| Compound | Case | Method | Remark | Result |
|---|---|---|---|---|
| otherwise clean Si(001)-(2×1) with rebonded SB step edges | reaction Br* + H* → HBr(g) (recombinative desorption) at two neighbouring rebonded atoms at a step's foot (Si-Br and Si-H), 4.73 nm² cell | rev-vdW-DF2//r2SCAN+rVV10 | r2SCAN+rVV10 missed its lab check on barriers; a structure isn't fully relaxed; no saddle was found; other bonds change too; the steps were kept buckled, though a level form with spins is lower in some methods | activation barrier 2.90 eV |
| dehydrated a-SiO2 (1.4 free OH nm⁻², strained and exposed Si) | reaction O-H* + PH3 → O-PH2* + H2, 1.45 nm² cell | rev-vdW-DF2//r2SCAN+rVV10 | r2SCAN+rVV10 missed its lab check on barriers; one patch of a glass that a learned potential made; other bonds change too; the slab has a lower form | activation barrier (from the adsorbed state) 3.06 eV; transition-state energy (relative to the separated reactants) 2.45 eV |